Crystal  Symmetry  System  Method  Remark  Result
hexagonal LaNiIn  P-62m  r²SCAN geometry  LAK + Boltzmann transport with a constant mean free path  the same calculation in r2SCAN missed its lab check; so anisotropic that a polycrystal's value can lie far from the mean  weak-field ordinary Hall coefficient at 295 K with the magnetic field along the a axis 1.62 ×10⁻¹⁰ m³/C; 295 K low-field ordinary Hall coefficient (B along c, electrons negative, holes positive) 5.23 ×10⁻¹⁰ m³/C; direction-averaged ordinary low-field Hall coefficient R$_{H}$ at 295 K (negative for electrons) 2.83 ×10⁻¹⁰ m³/C
B2 YTl  -  r²SCAN geometry  r2SCAN+SOC + Boltzmann transport with a constant relaxation time  the same calculation in r2SCAN missed its lab check on Hall coefficients for a constant mean free path  normal Hall coefficient at 295 K (low field, negative for n-type conduction) -9.85 ×10⁻¹⁰ m³/C